First-principles data

At the r2SCAN+rVV10 level, the reaction N-H* + Hf(OtBu)4 → N-Hf(OtBu)3* + tBuOH (Hf(OtBu)4 = tetrakis(tert-butoxo)hafnium) at a full inhibitor layer of butanal (bound by butanal → C4H8O*; 0.9 per nm²) on a-Si3N4 with an areal density of 4.3 per nm² for NH2 and 4.3 per nm² for NH (lateral cell area: 1.16 nm²) (remark: not checked against measurements; an unconfirmed saddle; crowded by its periodic images; its edge-sharing tetrahedra may be unusually reactive; one patch of a glass that a learned potential made; the slab has a lower form) shows an activation energy from the adsorbed state of 0.64 eV.
At the RPA@PBEsol//r2SCAN+rVV10 level, the reaction O(surface) + 2 HF(g) → 2 F(surface) + H2O(g) on initially bare amorphous InGaZnO4, after replacing 0.9 O per nm² by 2 F each (1.16 nm² cell) (remark: not checked against measurements; one patch of a glass that a learned potential made) shows an avg. reaction energy, zero to current coverage of -1.80 eV.
According to LAK, Hf2Be17 in R-3m (r2SCAN structure) has an average Fermi velocity of 6.92 ×10⁵ m/s.
At the transition-state theory on optB88-vdW//r2SCAN+rVV10 level, the reaction Si2Cl6 → Si2Cl5* + Cl* on clean W(110) (at a gas pressure of 10 Pa, in a 1.13 nm² simulation cell) (remark: r2SCAN+rVV10 missed its lab check on sticking probabilities; a lower, reacted state exists; with estimated vibrations) shows a log10 k_fwd (k_fwd in s⁻¹, adsorbed reactant) at 250 °C of 10.5.
At the binary-encounter-Bethe (BEB) theory on Hartree-Fock orbitals with an ωB97M-V threshold level, gaseous ICl2 (name: iodine dichloride) (remark: not checked against measurements; its ionization threshold is unsure) shows a total ionization cross section at an incident electron energy of 12 eV of 0.282 Å², a total ionization cross section at an incident electron energy of 15 eV of 1.62 Å², a total ionization cross section at an incident electron energy of 20 eV of 4.47 Å², a total ionization cross section at an incident electron energy of 30 eV of 7.96 Å², a total ionization cross section at an incident electron energy of 50 eV of 10.6 Å² and a total ionization cross section at an incident electron energy of 70 eV of 10.9 Å².
At the r2SCAN+rVV10 level, the reaction AsH3(g) → AsH2* + H* (dissociative adsorption) at the two atoms of one dimer (bare Si and bare Si) on otherwise Br-terminated Si(001)-(2×1) (2.36 nm² slab cell) shows a TS distance between the As and Si atoms that become bonded of 2.40 Å, a TS distance between the H and Si atoms that become bonded of 2.15 Å, a d(As–H) at the TS (bond cleaved) of 1.63 Å and a lower bound on ν_imag at the transition state of 838 cm^-1.
At the r2SCAN on HSE06 geometries level, boron replacing hafnium in m-HfO2 (charge 0, spin 1/2, about C1 symmetry, nucleus: O with 3 Hf at 2.08 to 2.19 Å and 1 O at 2.19 Å, 2.19 Å from the atom with the most spin) shows a quadrupolar coupling constant χ of oxygen-17 of -5.37 MHz and a spin-up minus spin-down electron count in the atom's Voronoi cell of 0.312 electrons.
At the r2SCAN+rVV10 level, AlMe3 adsorbed on bare bixbyite In2O3(111) (undissociated, 0.56 molecules/nm²) (remark: at best metastable, as a reacted form is lower in r2SCAN+rVV10) shows a min. d(C–In), adsorbate C to surface In of 2.37 Å, a min. d(Al–O), adsorbate Al to surface O of 1.79 Å and a largest change in d(Al–C) from the free to the adsorbed molecule of 0.303 Å.